Calculations on Cs3Ca2I7 (I4/mmm) with r²SCAN+rVV10 yield a hole mass (in the ab plane) of 2.9 m_e and a hole mass (along c) of 5.5 m_e. With DFT-r2SCAN, we obtain for Ag3In2 (P-3m1) a volume of 21.1 Å³ per atom. With DFT-r2SCAN, we obtain for Y5AgSe4 (C2/m, monoclinic) (remark: metallic, and in good metals electrons carry most of the heat) a bulk over shear modulus of 1.88, a longitudinal sound speed of 4.63 km/s, a transverse sound speed of 2.58 km/s, a mean sound speed of 2.88 km/s, a Debye temperature of 295 K and a minimum lattice thermal conductivity of 0.65 W/(m K). Calculations on Sr3As2F (C2/c, monoclinic) with r²SCAN+rVV10 yield a mean Bader basin volume (Sr) of 20.4 Å³, a mean Bader basin volume (As) of 44.4 Å³ and a mean Bader basin volume (F) of 15.9 Å³. Calculations on CoZn8 (I4/mmm, tetragonal) with DFT-r2SCAN yield a magnetic moment of 0.00 μB per atom. Calculations on Ca5Pd4Pt (P4/mmm) with DFT-r2SCAN yield an interband ε2 (0.5 eV) of 37, an interband ε2 (0.75 eV) of 41, an interband ε2 (1 eV) of 62, an interband ε2 (1.25 eV) of 36, an interband ε2 (1.5 eV) of 19 and an interband ε2 (2 eV) of 8.0. Calculations on CaMnO3 (Cmcm, orthorhombic) with r²SCAN+U yield a field gradient Vzz (Ca) of 2.54 ×10²¹ V/m², a field gradient's asymmetry (Ca) of 0.70, a quadrupole coupling size (Ca) of 2.51 MHz, a highest NQR line (Ca) of 0.509 MHz, a field gradient Vzz (Mn) of 3.39 ×10²¹ V/m² and a field gradient's asymmetry (Mn) of 0.83. With r²SCAN+rVV10, we obtain for Cs2Sc2NpS6 (C2/m, monoclinic) a largest spin moment within a sphere of 2.92 μB.